Computed values

When the Ca-Ga pair (Ca_Al–Ga_Al) in wurtzite AlN in P6₃mc, no. 186 (charge 0, spin 1/2, about C1 symmetry, nucleus: N with 2 Al at 1.90 to 1.93 Å, 1 Ga at 1.95 Å and 1 Ca at 2.22 Å, with the most spin) is calculated with HSE06, the net p spin on the atom (in its PAW sphere) is 0.501 electrons. We ran HSE06 on the N-Y pair (N_O–Y_Zr) in m-ZrO₂ (charge +1, spin 1/2, on the O site with 3 Zr at a mean 2.09 Å, about C1 symmetry, nucleus: N with 1 O at 1.38 Å, 2 Zr at 2.17 to 2.28 Å and 1 Y at 3.02 Å, part of the defect and with the most spin) and found that its net p spin on the atom (in its PAW sphere) is 0.517 electrons. When the Mg-N pair (Mg_Al–N_O) in sapphire (Al₂O₃) (charge 0, spin 1, about C1 symmetry, nucleus: N with 3 Al at 1.91 to 2.25 Å and 1 Mg at 2.30 Å, part of the defect and with the most spin) is calculated with HSE06, the net p spin on the atom (in its PAW sphere) is 1.074 electrons. When In on Hf's site in HfO2 in Pca21 (charge +1, spin 1, about C1 symmetry, nucleus: O with 3 Hf at 2.11 to 2.25 Å and 1 O at 2.34 Å, 4.43 Å from the atom with the most spin) is calculated with HSE06 (remark: a lower, rearranged state exists; the electron may be partly the host's own), the net p spin on the atom (in its PAW sphere) is 0.357 electrons.